Q: What does LDA (VWN) give for Ge2Bi2S5 [P-3m1, No. 164]?
A: The hole mass (harmonic mean over directions) is 0.364 m_e.

Q: What does EV93 give for strontium zincate (SrZnO2) [R-3m, No. 166]?
A: The hole mass (harmonic mean over directions) is 1.478 m_e.

Q: What does DFT-r2SCAN give for In2GaPAs2 [Pm, No. 6]?
A: The hole mass (harmonic mean over directions) is 0.092 m_e, the shear modulus (Hill average) is 35.46 GPa, the Young's modulus (Hill average) is 90.08 GPa, the energy of mixing from In3PAs2 and Ga3PAs2 in the Pm structure is 22.20 meV/atom, the Poisson's ratio (Hill average) is 0.270 and the Vickers hardness (empirical estimate) is 5.354 GPa.

Task: estimate the rVV10 result for a sheet of cadmium diiodide (CdI2) [P-3m1, No. 164] (2 layers).
Answer: hole mass (harmonic mean over directions) 0.635 m_e

Task: estimate the DFT-PBEsol result for AgAu3Cd2O8 [P-1, No. 2].
Answer: hole mass (harmonic mean over directions) 2.756 m_e and energy of mixing from Ag2CdO4 and Au2CdO4 in the I41/a structure -3.436 meV/atom

Q: What does rVV10 give for a sheet of ZrS2Br2 [P-1] (4 layers)?
A: The hole mass (harmonic mean over directions) is 2.293 m_e.

Q: What does DFT-r2SCAN give for Pb6S5Te [C2/m, No. 12] (remark: doubtful)?
A: The hole mass (harmonic mean over directions) is 0.149 m_e.

Q: What does DFT (LDA) give for a sheet of Sn3ZnO4 [Amm2, No. 38] (1 layer)?
A: The hole mass (harmonic mean over directions) is 4.754 m_e.

Task: estimate the DFT (LDA) result for RbAu2PSe4 [I222, No. 23].
Answer: hole mass (harmonic mean over directions) 0.713 m_e

Task: estimate the DFT-r2SCAN result for Pb6Se5Te [C2/m] (remark: doubtful).
Answer: hole mass (harmonic mean over directions) 0.136 m_e

Task: estimate the r2SCAN+D3(BJ) result for Bi8Te9S3 [Pm, No. 6].
Answer: hole mass (harmonic mean over directions) 0.275 m_e and energy of mixing from Bi2S3 and Bi2Te3 in the Pnma structure 24.09 meV/atom

Task: estimate the DFT-r2SCAN result for Mg4Si3GeP2As6 [P1].
Answer: hole mass (harmonic mean over directions) 0.284 m_e and energy of mixing from Mg2Si2PAs3 and Mg2Ge2PAs3 in the C2 structure 0.402 meV/atom

Q: What does optPBE-vdW give for Ga3Al2P3Sb2 [Imm2]?
A: The hole mass (harmonic mean over directions) is 0.264 m_e.

Task: estimate the DFT-r2SCAN result for Ag3AsS4 [I-42m] (remark: doubtful).
Answer: hole mass (harmonic mean over directions) 0.917 m_e

Q: What does MVS give for In3BP4 [Pmm2, No. 25]?
A: The hole mass (harmonic mean over directions) is 0.225 m_e.

Q: What does SOGGA give for Mg4TeS3 [Amm2]?
A: The hole mass (harmonic mean over directions) is 0.540 m_e and the highest zone-centre vibration of the computed cell is 359.5 cm⁻¹.

Q: What does BEEF-vdW give for MgBeZn2O4 [I-42m]?
A: The hole mass (harmonic mean over directions) is 0.894 m_e.

Task: estimate the PBEsol+D3(BJ) result for Li2TeCl6 [P-31m, No. 162].
Answer: hole mass (harmonic mean over directions) 3.092 m_e

Q: What does DFT-HSE06 give for La4AlGa3O12 [P-1, No. 2] (remark: doubtful)?
A: The hole mass (harmonic mean over directions) is 1.686 m_e.

Task: estimate the r2SCAN+SOC result for Cs2KI3 [P-3m1, No. 164].
Answer: hole mass (harmonic mean over directions) 1.183 m_e

Task: estimate the DFT-r2SCAN result for CsRbNb2N4 [F-43m, No. 216] (remark: doubtful).
Answer: hole mass (harmonic mean over directions) 0.505 m_e

Q: What does HSE12s give for Cu4Ge2Se5S [P1, No. 1]?
A: The hole mass (harmonic mean over directions) is 0.274 m_e and the energy of mixing from Cu2GeSe3 and Cu2GeS3 in the Cc structure is 12.71 meV/atom.

Q: What does r2SCAN+D3(BJ) give for a sheet of In2TeSe [Cm, No. 8] (4 layers)?
A: The hole mass (harmonic mean over directions) is 0.564 m_e.

Q: What does r2SCAN+D4 give for a sheet of Bi2Se2Te [R3m, No. 160] (1 layer)?
A: The hole mass (harmonic mean over directions) is 0.419 m_e.

Task: estimate the vdW-DF3-opt1 result for Cu2SiSe3 [Cmc2_1, No. 36].
Answer: hole mass (harmonic mean over directions) 0.637 m_e

Task: estimate the r2SCAN+rVV10 result for MgPb3S3Se [Cm].
Answer: hole mass (harmonic mean over directions) 0.234 m_e

Task: estimate the DFT-r2SCAN result for Li6TaNbO8 [Pm, No. 6] (remark: doubtful).
Answer: hole mass (harmonic mean over directions) 4.131 m_e

Task: estimate the HISS result for a sheet of Mg2MnCl6 [C2/m, No. 12] (1 layer).
Answer: hole mass (harmonic mean over directions) 1.197 m_e and largest spin moment on one atom 4.640 μB

Task: estimate the rVV10 result for a sheet of WMo2S4Te2 [Cm, No. 8] (2 layers).
Answer: hole mass (harmonic mean over directions) 1.638 m_e

Task: estimate the EV93 result for NaAg3Al2B2S8 [C2].
Answer: hole mass (harmonic mean over directions) 1.719 m_e and median energy of the optical transitions 6.519 eV

Task: estimate the optPBE-vdW result for BiGaO3 [R-3, No. 148].
Answer: hole mass (harmonic mean over directions) 1.861 m_e

Q: What does DFT-PBEsol give for AlGa4P2As3 [Cm, No. 8]?
A: The hole mass (harmonic mean over directions) is 0.290 m_e and the energy of mixing from Al5P2As3 and Ga5P2As3 in the Imm2 structure is -1.771 meV/atom.